Compound, System, Method, Remark, Density of states at the Fermi level in cation plane 13 [per eV per cation], Density of states at the Fermi level in cation plane 14 [per eV per cation], Density of states at the Fermi level in cation plane 15 [per eV per cation], Density of states at the Fermi level in cation plane 16 [per eV per cation]
"short-circuited Ag/PbTiO₃/Ag heterostructure (tetragonal P4mm film, all layers (001)-oriented)", "16 cation planes thick, ending in TiO₂ below and PbO above, fcc Ag strained to fit the film, abrupt single-domain model, polarized toward the top interface, planes counted from the interface that the polarization points away from", r²SCAN+rVV10, not checked against measurements; the electrode is strained by up to 5.0%, 0.0028, 0.017, 0.059, 0.32
"short-circuited Rh/PbTiO₃/Rh heterostructure (tetragonal P4mm film, all layers (001)-oriented)", "16 cation planes thick, ending in TiO2 below and PbO above, fcc Rh strained to fit the film, abrupt single-domain model, polarized away from the top interface, planes counted from the interface that the polarization points away from", r²SCAN+rVV10, not checked against measurements, 0.0035, 0.35, 0.028, 0.14